Computed values

2-atom Re cluster on Si(100)-(2×1):H with one H on each dimer atom, lowest-energy configuration found, surface reaction allowed; PBEsol (remark: the same calculation in r2SCAN+rVV10 missed its lab check; it reacts with the surface, and a lower structure may well be missing); ΔE per atom relative to bulk metal: 2.34 eV; per-atom atomization energy of the supported cluster, to free atoms and the bare surface: 6.45 eV